| Formula | Symmetry | Functional | Result |
|---|---|---|---|
| Ga4AuTi5 | P4/mmm, #123 | r²SCAN | calculated E_g^SOC 0.00 eV |
| V3W2Mo3 | Immm | r²SCAN | Re(ε) at 633 nm -0.99; imaginary part of the dielectric function at 633 nm 28 |
| CuCaBaSi3 | Fmmm, #69 | r²SCAN | R(450 nm) 41 %; R(550 nm) 39 %; R(633 nm) 38 %; R(650 nm) 39 % |
| RbPdF4 | C2/c | r²SCAN | mean Bader effective charge Q_B of Rb 0.93 e; mean Bader effective charge Q_B of Pd 1.62 e; mean Bader effective charge Q_B of F -0.64 e |
| C13H15BrF4N2 | Cc, #9 | r²SCAN+rVV10 shifted to the HSE06 gap | refractive index n (λ → ∞) 1.70; ion-clamped dielectric constant 2.88; n at 589 nm 1.73; optical birefringence (λ → ∞) 0.120; birefringence at 589 nm 0.134; Abbe number V_d 32 |
| Mg3Ag2Zn7 | R-3m | r²SCAN | imaginary part of the dielectric constant due to interband transitions at 3 eV 10; imaginary part of the dielectric constant due to interband transitions at 5 eV 2.2 |
| Ca3Pd2Sn7 | Cmmm | r²SCAN | d_NN(Pd–Sn) 2.58 Å; d_NN(Ca–Sn) 3.27 Å |
| Al3Pt4Y2Ge | P-4m2, #115 | r²SCAN | ħω_p (intraband, unscreened) 3.86 eV; minimum Drude plasma frequency over polarization directions 2.16 eV; lowest plasmon frequency 16.35 eV; plasmonic FOM (−Re ε/Im ε) at 633 nm 0.45; solar absorptance α_s (opaque) 39 %; daylight transmission at 10 nm thickness 32 % |
| IrScCa2O6 | C2/m, #12 | r²SCAN | μ_0M_s 0.19 T; spin polarization at E_F -100 % |
| Fe3ScB2 | P6/mmm, #191 | r²SCAN | fractional change in magnetic moment per fractional change in volume 1.35; K 196 GPa |
| Sr6YRh(BO3)6 | R-3 | r²SCAN | principal EFG component V_zz at the Rh site -1.42 ×10²¹ V/m²; η_Q(Rh) 0.00; principal EFG component V_zz at the B site 2.66 ×10²¹ V/m²; η_Q(B) 0.21; unsigned quadrupole coupling constant (QCC) of B 2.61 MHz; max. NQR freq. (B) 1.32 MHz |
| Ru2WAl | P4/mmm | r²SCAN | modulus of rigidity (G) 137 GPa; Young modulus 351 GPa; transverse contraction ratio 0.29; theoretical density 12.3 g/cm^3; K 273 GPa; elastic anisotropy index Aᵁ 0.44 |
| OsYB2 | Pnma, #62 | r²SCAN | elastic stiffness constant C11 372 GPa; elastic stiffness constant C12 86.7 GPa; elastic stiffness constant C13 137 GPa; elastic stiffness constant C22 431 GPa; elastic stiffness constant C23 155 GPa; elastic stiffness constant C33 380 GPa |
| TaCo5 | Cmmm | r²SCAN | Fermi-level density of states 0.58 per eV per atom |
| Zr3CuO | Cmcm | r²SCAN | mean atomic volume 16 Å^3/atom |
| La3Co | P63/mcm | r²SCAN | average Bader volume per La atom 34.0 Å3; average Bader volume per Co atom 23.3 Å3 |
| Np3CdK2O12 | P-1, #2 | r²SCAN+U | total magnetic moment per atom 0.1 μ_B/atom |
| Li4Mn3VP4O16 | Pm, #6 | r²SCAN+U shifted to the HSE06 gap | n_b(589 nm) 1.69; n(589 nm) at 23° from c 1.70; n(589 nm) at 23° from the a axis 1.71 |
| Cu3Se2Cl2 | P2/m, #10 | r²SCAN | principal EFG component V_zz at the Se site 41.7 ×10²¹ V/m²; η_Q(Se) 0.22; principal EFG component V_zz at the Cl site 6.33 ×10²¹ V/m²; η_Q(Cl) 0.17; unsigned quadrupole coupling constant (QCC) of Cl 12.5 MHz; max. NQR freq. (Cl) 6.28 MHz |
| NiScAlO4 | Imma | r²SCAN+U shifted to the HSE06 gap | refractive index n (λ → ∞) 1.90; ion-clamped dielectric constant 3.62; n at 589 nm 1.93; optical birefringence (λ → ∞) 0.026; birefringence at 589 nm 0.028; Abbe number V_d 43 |
| SrFePO4F2 | P21/c, #14 | HSE | calculated smallest valence-to-conduction band separation at the same k-point 3.62 eV |
| ZrHSI | R3m, #160 | r²SCAN+rVV10 | ΔE(VB1–VB2) 0.63 eV |
| Mn3K2O7 | P-1, #2 | r²SCAN+U | hole effective density of states (Nv) at room temperature 7.3e+20 cm^-3; separation of the two highest valence bands in the VBM spin channel 0.00 eV; absolute energy difference between the majority- and minority-spin VBMs 0.53 eV |
| CoCsS2 | C2/m, #12 | r²SCAN+rVV10 | m_e* (DOS) 3.5 mₑ; N_c at room temperature 1.6e+20 cm^-3; separation between the lowest conduction band and the next one of the same spin 0.00 eV; effective mass of holes 2.5 mₑ; effective hole mass for density of states calculations 4.9 mₑ; hole effective density of states (Nv) at room temperature 2.7e+20 cm^-3 |
| LaPd2As2 | I4/mmm | r²SCAN | modulus of rigidity (G) 40.9 GPa; Young modulus 109 GPa; transverse contraction ratio 0.34; theoretical density 8.51 g/cm^3; K 112 GPa; elastic anisotropy index Aᵁ 0.49 |
| Sr5AuP | P21/m | r²SCAN | unscreened plasma frequency 1.54 eV; rms Fermi velocity ⟨v_F²⟩^(1/2) 2.97 ×10⁵ m/s; ρ_0 × λ 69.6 ×10⁻¹⁶ Ω m²; smallest principal plasma frequency 0.67 eV; ω_p,max 1.84 eV; resistivity × MFP along the best axis 45.2 ×10⁻¹⁶ Ω m² |
| Pu2BaF8 | P-1, #2 | r²SCAN+U | E above hull 26 meV per atom; theoretical density 7.97 g/cm^3 |
| CsHPo | Amm2, #38 | r²SCAN+rVV10 | ΔH_f -0.6 eV atom⁻¹ |
| SnGaCa2 | Amm2, #38 | r²SCAN | hyperbolic bandwidth 0.44 eV; average interband contribution to Im(ε) in the 800–2500 nm range 8.8 |
| Ca4Sb2Te | I-42d | HSE | calculated bandgap 1.9 eV |
| C20H16Cu2N4O21V8 | P-1, #2 | r²SCAN+rVV10 | θ_CW -31 K |
| SrCa2Pd2Pt7 | R-3m | r²SCAN | unsigned quadrupole coupling constant (QCC) of Ca 0.334 MHz; max. NQR freq. (Ca) 0.072 MHz; principal EFG component V_zz at the Pd site -7.05 ×10²¹ V/m²; η_Q(Pd) 0.00; unsigned quadrupole coupling constant (QCC) of Pd 112 MHz; max. NQR freq. (Pd) 33.7 MHz |